According to DFT-r2SCAN, Co4GdB4 (space group P4_2/nmc, no. 137) has a largest site-resolved magnetic moment of 6.96 μ_B, a saturation magnetic polarisation Js of 1.28 T, a magnitude of the spin polarization at the Fermi level of 62 % and an energy change from FM to the most stable non-FM ordering of 6 meV per magnetic atom.